{"formula": "SrCuAsF", "sg": "P4/nmm", "xc": "DFT-r2SCAN", "energy of formation [eV/atom]": -1.96}
{"formula": "KScS2", "sg": "P63/mmc", "xc": "DFT-HSE06", "energy of formation [eV/atom]": -1.97}
{"formula": "KOsAlH6", "sg": "P312", "xc": "MACE-MPA-0 (machine-learned potential)", "energy of formation [eV/atom]": -0.28}
{"formula": "Cd3Mg5Te8", "sg": "R3m", "xc": "DFT-PBEsol", "energy of formation [eV/atom]": -0.65}
{"formula": "Hg2SSe", "sg": "R3m", "case": "R3m order with 38% unlike pairs", "xc": "DFT-r2SCAN", "energy of formation [eV/atom]": -0.21}
{"formula": "ZrPd2In", "sg": "P4/mmm", "xc": "DFT-r2SCAN", "energy of formation [eV/atom]": -0.65}
{"formula": "Sr2ScNbO6", "sg": "P4/mcc", "xc": "DFT-HSE06", "energy of formation [eV/atom]": -3.27}
{"formula": "BaSrHgGe", "sg": "P-43m", "xc": "DFT-PBEsol", "energy of formation [eV/atom]": -0.53}
{"formula": "MnFe2Pt2Co5", "sg": "P4/mmm", "xc": "MACE-MPA-0 (machine-learned potential)", "energy of formation [eV/atom]": -0.02}
{"formula": "Pb3Zn4Te7", "sg": "Cm", "xc": "r2SCAN+SOC", "remark": "doubtful: it includes the strain energy of another functional's geometry", "energy of formation [eV/atom]": -0.37}
{"formula": "ZnMnSi", "sg": "P4/nmm", "xc": "DFT-r2SCAN", "remark": "not the ground state", "energy of formation [eV/atom]": -0.11}
{"formula": "Y4AsP2Se", "sg": "P2/m", "xc": "DFT-PBEsol", "energy of formation [eV/atom]": -1.78}
{"formula": "PbZnTe2", "sg": "R3m", "xc": "PET-OMat-S+D3(BJ) (machine-learned potential)", "energy of formation [eV/atom]": -0.18}
{"formula": "Ti3HfMn4", "sg": "Fmmm", "xc": "DFT-PBEsol", "energy of formation [eV/atom]": -0.21}
{"formula": "Tl4CsH5", "sg": "R-3m", "xc": "DFT-PBEsol", "energy of formation [eV/atom]": 0.29}
{"formula": "BaIn2", "sg": "P6/mmm", "xc": "DFT-PBEsol", "energy of formation [eV/atom]": -0.45}
{"formula": "NiAs-type ZrTe", "xc": "rMS-RPBEl", "energy of formation [eV/atom]": -0.92}
{"formula": "Ga3InAlN5", "sg": "R3m", "xc": "DFT (LDA)", "energy of formation [eV/atom]": -0.48}
{"formula": "Ag2Au2Sn", "sg": "P3m1", "xc": "PET-MAD-S 1.6 (machine-learned potential)", "energy of formation [eV/atom]": 0.11}
{"formula": "LaAgBiF", "sg": "P4/nmm", "xc": "DFT-r2SCAN", "energy of formation [eV/atom]": -1.86}
{"formula": "Li2NbVS4", "sg": "P-6m2", "xc": "SevenNet-0 (machine-learned potential)", "energy of formation [eV/atom]": -1.20}
{"formula": "Ti3CrAl2C2", "sg": "P3m1", "xc": "WC", "remark": "doubtful: it includes the strain energy of another functional's geometry", "energy of formation [eV/atom]": -0.63}
{"formula": "Ga2Al4As5P", "sg": "P3m1", "xc": "DFT-PBEsol", "energy of formation [eV/atom]": -0.40}
{"formula": "Ag4Cu2Sn2SOTe6", "sg": "Cm", "xc": "MACE-MPA-0 (machine-learned potential)", "energy of formation [eV/atom]": -0.22}